Calculated properties

rhombohedral boron subarsenide [R-3m], temperature: 300, mass of: As, mass: 16.0 / Boltzmann equation in r2SCAN, with As's mass set to 16 / wave-like tunneling fraction of the lattice thermal conductivity at 300 K from the Boltzmann transport equation in r2SCAN with the mass of one element altered 0.17 % / r2SCAN BTE 4ph share of heat-carrying phonon scattering at T = 300 K with mass substitution on one element 0.80 % / mean free path above which phonons carry half of the heat at 300 K (Boltzmann transport equation, r²SCAN, altered mass for one element) 557.8 nm / r2SCAN phonon thermal conductivity in the a direction at 300 K from Boltzmann transport theory with one element's mass artificially altered 175.61 W m⁻¹ K⁻¹ / b-axis lattice thermal conductivity at 300 K (BTE, r2SCAN) with the atomic mass of one element changed 175.61 W m⁻¹ K⁻¹ / c-axis lattice thermal conductivity at 300 K from the Boltzmann transport equation in r2SCAN with the atomic mass of one element altered 171.25 W m⁻¹ K⁻¹
MnScGaS4 [Imma], temperature: 300 / r2SCAN meta-GGA / 4-phonon to total scattering rate ratio for heat-carrying modes (phonon BTE, r2SCAN, 300 K) 7.0 % / r2SCAN BTE mean free path Λ_50 at 50% thermal conductivity accumulation at 300 K 112.3 nm
tetragonal NaZn2InTe4 [I-42m] / HSEsol / mean atomic volume 32 Å^3/atom
arsenopyrite-type RuSbTe [P2_1/c] / AMSET without the carriers' screening of phonons (r2SCAN's bands fitted to HSE06's, with spin-orbit coupling) / μ_e (AMSET, 600 K) 7 cm²/Vs / maximum n-type power factor at 600 K (AMSET) 40.5 μW/(cm K²) / thermoelectric power from AMSET for 10¹⁹ electrons/cm³ at 600 K -587 μV/K / maximum figure of merit zT under electron doping at 600 K using an assumed lattice thermal conductivity 1.23 / AMSET electron mobility along the second-best axis at 600 K 6 cm²/Vs / 1/τ_POP (electrons, pure crystal, 600 K) 94.9 per ps
orthorhombic Ag2SnTe2Se [Cmc2_1] / r2SCAN+rVV10 / interband spacing to the next-higher band at the electron band edge 0.81 eV / minimum VB1–VB2 splitting over states near the VBM 0.05 eV / effective hole mass m_h* along the direction of smallest mass 0.94 mₑ / largest principal effective mass of holes 1.72 mₑ / abs(E_v↑ − E_v↓) 0.00 eV / splitting between the top two valence bands at the VBM 0.30 eV
inverse perovskite Ca3PbO / r2SCAN meta-GGA / calculated minimum direct band gap 0.19 eV
CaCu3Zn2 [P6/mmm] / r2SCAN meta-GGA / formation energy from the elements -0.2 eV atom⁻¹
tetragonal In4SnBi4 [I4/m] / r2SCAN+rVV10 / magnetization M 0.0 μB/atom
CaNiIn3 [Pnma] / r2SCAN meta-GGA / mean atomic volume 22 Å^3/atom
rhombohedral Zr3NbC4 [R-3m] / r2SCAN meta-GGA / magnetization M 0.0 μB/atom
rhombohedral NaBiTe2 [R-3m] / r2SCAN meta-GGA / formation energy from the elements -0.7 eV atom⁻¹
Fe4Ge [I4/m] / r2SCAN meta-GGA / magnetization M 2.1 μB/atom